Crystal	Case	Functional	Remark	Result
rearranged form of amorphous Al2O3 with OH	recoil ejection of Al(OH) from the surface, kick along the outward normal to the group Al(OH) as a whole, which has 3 Al-O bonds to the surface and whose Al lies 1.63 Å below the highest atom, 1.11 nm² cell at 0 K, one trajectory after a recoil of 17.14 eV, the departing fragment being the kicked atoms with any ligands that hung on them, less any that have broken away	r2SCAN molecular dynamics	a learned potential made the glass	departing fragment's kinetic energy normal to the surface at 6.26 fs 15.28 eV; departing fragment's kinetic energy normal to the surface at 12.77 fs 12.20 eV; departing fragment's kinetic energy normal to the surface at 19.71 fs 9.04 eV; departing fragment's kinetic energy normal to the surface at 28.73 fs 5.65 eV; departing fragment's kinetic energy normal to the surface at 40.56 fs 2.50 eV; departing fragment's kinetic energy normal to the surface at 58.51 fs 1.63 eV
α-quartz SiO2(0001) with 9.7 F per nm²	recoil ejection of SiF2 from the surface, kick along the outward normal to the group SiF2 as a whole, which has 2 Si-O bonds to the surface and whose Si lies 1.29 Å below the highest atom, 1.44 nm² cell at 0 K, one trajectory after a recoil of 17.83 eV, the departing fragment being the kicked atoms with any ligands that hung on them, less any that have broken away	r2SCAN molecular dynamics	may be off, as the trajectory didn't conserve energy well	departing fragment's kinetic energy normal to the surface at 7.5 fs 15.13 eV; departing fragment's kinetic energy normal to the surface at 16.46 fs 10.20 eV; departing fragment's kinetic energy normal to the surface at 26.15 fs 5.85 eV; departing fragment's kinetic energy normal to the surface at 42.21 fs 1.57 eV; departing fragment's kinetic energy normal to the surface at 79.44 fs 0.30 eV; departing fragment's kinetic energy normal to the surface at 157.06 fs 0.12 eV
non-crystalline HfO₂ carrying OH at 6.7 nm⁻²	recoil ejection of Hf from the surface, kick along the outward normal to the Hf atom, which has 7 Hf-O bonds to the surface and lies 4.27 Å below the highest atom, 1.19 nm² cell at 0 K, one trajectory after a recoil of 27.55 eV, the departing fragment being the kicked atoms with any ligands that hung on them, less any that have broken away	r2SCAN molecular dynamics	a learned potential made the glass	departing fragment's kinetic energy normal to the surface at 10.3 fs 25.59 eV; departing fragment's kinetic energy normal to the surface at 19.3 fs 23.03 eV; departing fragment's kinetic energy normal to the surface at 29.8 fs 20.56 eV; departing fragment's kinetic energy normal to the surface at 40.3 fs 18.27 eV; departing fragment's kinetic energy normal to the surface at 52.3 fs 15.83 eV; departing fragment's kinetic energy normal to the surface at 65.8 fs 13.24 eV
initially bare wurtzite ZnO(10-10), then modified (O replaced by 2 F: 0.7 per nm²)	recoil ejection of Zn from the surface, kick along the outward normal to the Zn atom, which has 2 Zn-O and 2 Zn-F bonds to the surface and lies 1.36 Å below the highest atom, 1.34 nm² cell at 0 K, one trajectory after a recoil of 9.324 eV, the departing fragment being the kicked atoms with any ligands that hung on them, less any that have broken away	r2SCAN molecular dynamics	-	departing fragment's kinetic energy normal to the surface at 10.09 fs 7.68 eV; departing fragment's kinetic energy normal to the surface at 22.37 fs 5.00 eV; departing fragment's kinetic energy normal to the surface at 37.25 fs 3.34 eV; departing fragment's kinetic energy normal to the surface at 54.99 fs 2.33 eV; departing fragment's kinetic energy normal to the surface at 72.99 fs 1.87 eV; departing fragment's kinetic energy normal to the surface at 96.99 fs 1.85 eV